{"formula": "Cu₇YO₁₂", "sg": "Im-3, #204", "case": "(211)-oriented surface, O termination above YCu (out of YCu₃), O, O and O", "xc": "r2SCAN", "work function [eV]": 5.82}